## Sc8C5 [C2/m], Zr substituting for Sc (site 2 of 3), 1 in 16
r2SCAN+SOC results
N(E) within ~0.4 eV of EF: 0.563 states/eV per atom

## NbTa2CN2 [Cm], neutral vacancy on the carbon sublattice (V_C) (next to 6 Ta), 36-atom supercell
v2-sregTM results
N(E) within ~0.4 eV of EF: 0.376 states/eV per atom

## In2AgNb [P4/mmm], neutral vacancy on the indium sublattice (V_In), 32-atom supercell
r2SCAN results
N(E) within ~0.4 eV of EF: 0.360 states/eV per atom

## Zn5Ni3La2 [P-4m2]
r2SCAN results
N(E) within ~0.4 eV of EF: 0.643 states/eV per atom